{"formula": "low-density a-InGaZnO4 model with ρ = 5.24 g·cm⁻³", "case": "O atom (bonded to 3 In and 1 Ga at 1.93 to 2.33 Å), non-defective cell, melt-quench realization 5", "xc": "LAK on r2SCAN geometries", "remark": "such values missed their lab check; a learned potential made the glass", "¹⁷O C_Q [MHz]": -2.27}